Crystal & Symmetry & System & Method & Remark & Result \\
\hline
HCN adsorbed on N/Ti-terminated TiN(100) & - & - & rev-vdW-DF2 & - & ΔZPE of adsorption 0.04 eV; adsorbate net charge from Bader charge analysis -0.81 e; change in work function due to adsorption of one adsorbate per 1.07 nm² 0.25 eV; highest adsorbate normal-mode frequency (harmonic approximation) 2913 cm^-1 \\
HNMe2 adsorbed on hydroxylated monoclinic HfO2(-111), with 2.3 terminal OH and 2.3 bridging OH per nm² & - & coverage 0.76 per nm², intact & r²SCAN+rVV10 & - & Q_Bader(adsorbate), net 0.06 e; vacuum energy level shift on adsorption -0.43 eV \\
a-TiO₂ with a surface OH coverage of 4.1 per nm² & - & inhibitor layer of butanethiol (bound by BuSH + OH* → C4H9S* + H2O), 1.46 nm² cell & ωB97M-V//r²SCAN+rVV10 & r2SCAN+rVV10 missed its lab check on layers' densities and losses; one patch of a glass that a learned potential made; the full layer is unfavourable at 200 °C and 100 Pa & reaction energy per added molecule from 2 to 2.7 per nm² 0.18 eV; reaction energy per added molecule from 2.7 to 3.4 per nm² 0.57 eV \\
Al₃Zr & I4/mmm, #139 & Zr randomly substituted for Al, D023 structure, 5.8 per 100 lattice sites, or 8% of the Al sites & PBEsol & - & ρ_calc 4.41 g/cc; volume dilatation referred to a perfect lattice of as many sites (uncertain by no less than 0.5 percentage points) 3.1 % \\
amorphous Al2O3 with 7.2 F per nm² & - & surface Al atom (bonded to 3 O and F, and to C of the adsorbate; 1.4 Å below the adsorbate-free surface's top heavy atom) beside reacted GaMe3 (split into C2H6Ga (on F) and CH3 (on Al)), coverage 0.90 per nm² & PBEsol ΔSCF on r²SCAN+rVV10 geometries & its lab check passed, but had no case like this; one small patch, and a learned potential made the glass; the surface is metastable, as it has a lower form; its calibration, in a metal, may not carry over; other products may be lower & binding energy Eb of the aluminum 2p3/2 level with respect to the vacuum level of the surface without adsorbates (calibrated to one measured line) 80.73 eV \\
bare Ru(0001) surface & - & reaction HfCp(NMe2)3 → C11H22HfN3* + H* (by C-H scission; HfCp(NMe2)3 = (cyclopentadienyl)tris(dimethylamido)hafnium) at a full inhibitor layer of diethyl sulfide (bound by Et2S → C2H5S* + C2H5*; 2.5 per nm²), less one molecule per cell,, 1.57 nm² cell & r²SCAN+rVV10 & not checked against measurements & energy of the transition state with respect to the separated reactants -1.15 eV; activation barrier from the adsorbed state 0.63 eV; shift of the transition-state energy by the inhibitor, inhibited less uninhibited surface, each at its best site 1.90 eV; reaction energy before product desorption, relative to the separated reactants -1.93 eV \\
amorphous InGaZnO₄ surface at a coverage of 6.9 OH per nm² & - & N atom (in C8H25N4Sn; bonded to 2 C and Sn; one of 2 alike) of reacted Sn(NMe2)4 (turned into C8H25N4Sn (with H from the slab, on Ga and O)), coverage 0.86 per nm² & r²SCAN ΔSCF on r²SCAN+rVV10 geometries & its lab check passed, but had no case like this; one small patch, and a learned potential made the glass; the surface is metastable, as it has a lower form; other products may be lower & binding energy Eb of the nitrogen 1s level with respect to the vacuum level of the surface without adsorbates (calibrated to one measured line) 403.29 eV \\
hydroxylated monoclinic-phase ZrO₂ (-111), bridging OH site density 4.5 per nm² & - & reaction O-H* + Ti(NMe2)4 → O-Ti(NMe2)3* + HNMe2 (first ligand exchange), 1.33 nm² cell & transition-state theory on rev-vdW-DF2//r²SCAN+rVV10 & r2SCAN+rVV10 missed its lab check on barriers & base-10 logarithm of the rate constant (s⁻¹) at 100 °C, with the adsorbed state as the initial state 11.7; base-10 logarithm of the rate constant (s⁻¹) at 200 °C, with the adsorbed state as the initial state 11.9; base-10 logarithm of the rate constant (s⁻¹) at 300 °C, with the adsorbed state as the initial state 12.1; base-10 logarithm of the rate constant (s⁻¹) at 400 °C, with the adsorbed state as the initial state 12.2 \\